[HSE] interstitial oxygen in a stack of amorphous HfO2 sandwiched between Pt(111) electrodes, 2.9 Å inside the electrode from interface 1, 9.9×10¹³ per cm² (remark: one site in one model; run without spin; not checked against measurements): formation energy at the electrode's Fermi level (against O2 molecules) = 0.95 eV
[RPBE//r²SCAN+rVV10] monolayer H-terminated Si(111) (one H per top Si atom) after adsorbing 5.2 HF molecules per nm², reaction HF(g) → HF(surface, split or whole), 1.15 nm² cell (remark: r2SCAN+rVV10 missed its lab check on metals; a rebuilt layer, which a real surface needn't reach): mean reaction energy (from zero up to this coverage) = -0.74 eV, mean reaction energy (from 3.5 per nm² up to this coverage) = -0.63 eV
[scalar-relativistic ωB97M-V] two-atom system of uncharged H and Hg in free space, lowest electronic state found, relative to the separate atoms (remark: not checked against measurements): interaction energy (0.3 Å apart) = 538.3 eV, interaction energy (0.35 Å apart) = 372.6 eV, interaction energy (0.4 Å apart) = 264.4 eV, interaction energy (0.45 Å apart) = 190.9 eV, interaction energy (0.5 Å apart) = 139.8 eV, interaction energy (0.6 Å apart) = 77.89 eV
[rev-vdW-DF2] cyclo[C(CH3)CH2CH2CHCH] adsorbed on Ir(111): net Bader charge on the adsorbate = -0.02 e, work function change on adsorption (one adsorbate per 1.03 nm²) = -1.13 eV, highest harmonic wavenumber of the adsorbate = 3006 cm-1
[r²SCAN+rVV10] an O vacancy near the interface of SiO2 on Si0.75Ge0.25(001) strained to Si, 2.0 Å into the amorphous SiO2 from interface 1, total charge 0, reaction: Si-Si + H2 → Si-H + H-Si (remark: one path at one site in one model; may include a change elsewhere in the stack; not checked against measurements): energy of the transition state relative to the neutral site alone and H2 in the gas = 1.92 eV, energy of the final state relative to the neutral site alone and H2 in the gas = -0.40 eV
[r²SCAN+rVV10] polar orthorhombic (Pca21) Hf0.5Zr0.5O2 with Gd on 3.12% of the cation sites and Ta on 3.12% of the cation sites, stress-free, one quasi-random Hf15Zr15GdTaO64 cell, uniform polarization reversal with the polar and spacer layers swapping roles (remark: not checked against measurements; another path to the same state is lower): switching barrier = 89.6 meV per formula unit
[transition-state theory on ωB97M-V//PBE0-D3(BJ)] gas-phase reaction Lu(OEt)3 → Lu(OH)(OEt)2 + C2H4 (remark: not checked against measurements): log10 of the high-pressure rate constant in s⁻¹ (200 °C) = -17.3, log10 of the high-pressure rate constant in s⁻¹ (300 °C) = -11.9, log10 of the high-pressure rate constant in s⁻¹ (400 °C) = -8.1
[PBEsol ΔSCF on r²SCAN+rVV10 geometries] bare (0001)-oriented ruthenium surface, Si atom (bonded to 2 F, and to 3 Ru of the surface) of intact adsorbed SiF2, coverage 0.99 per nm² (remark: not checked against measurements): core-level Si 2p3/2 binding-energy shift (relative to Si bonded to 2 F in gaseous SiF2, after adding the adsorbate-free surface's work function) = -4.60 eV
[PBEsol on r²SCAN geometries] GaP in P63mc, I1 stacking fault on (0001): step in an electron's potential energy across the fault (going towards the cation face) = 0.004 eV
[scalar-relativistic r²SCAN] two-atom system of uncharged Rh and Xe in free space, lowest electronic state found, relative to the separate atoms (remark: not checked against measurements): interaction energy (1.4 Å apart) = 47.72 eV, interaction energy (1.5 Å apart) = 30.89 eV, interaction energy (1.6 Å apart) = 19.96 eV, interaction energy (1.8 Å apart) = 8.112 eV, interaction energy (2 Å apart) = 2.739 eV, interaction energy (2.2 Å apart) = 0.641 eV
[transition-state theory on optB88-vdW//r²SCAN+rVV10] a-Si3N4 with an areal density of 4.3 per nm² for NH2 and 4.3 per nm² for NH, reaction C5HF6O2* + H2 → Hhfac + H* at a full inhibitor layer of hexafluoroacetylacetone (enol) (bound by Hhfac + NH2* → C5HO2F6* + NH3; 1.7 per nm²), 1.16 nm² cell, gas at 10 Pa (remark: r2SCAN+rVV10 missed its lab check on layers' densities and losses; its edge-sharing tetrahedra may be unusually reactive; one patch of a glass that a learned potential made; the slab has a lower form): Arrhenius activation energy of the reaction from the adsorbed state (250 °C) = 2.02 eV, log10 of the rate constant of the reaction from the adsorbed state in s⁻¹ (250 °C) = -10.6, log10 of the reverse rate constant in s⁻¹ (250 °C) = -0.4, Arrhenius activation energy of desorption of the gaseous product (250 °C) = 0.75 eV, log10 of the rate constant of desorption of the gaseous product in s⁻¹ (250 °C) = 10.2, log10 of the reaction probability per collision (250 °C) = -22.6
[RPBE//r²SCAN+rVV10] stepped 4H-SiC(0001) surface with bilayer steps, H-terminated except at the reaction site, reaction Cl* + H* → HCl(g) (recombinative desorption) at an atom of a step's edge and a top atom bonded to it (C-Cl and Si-H), 2.62 nm² cell (remark: r2SCAN+rVV10 missed its lab check on barriers; a higher saddle may lie on the way; a lower path may exist; other bonds change too; the saddle covers only part of the step; the surface rearranged as it relaxed): activation barrier = 2.32 eV, overall barrier (largest rise from any state to a later one, desorption included) = 3.37 eV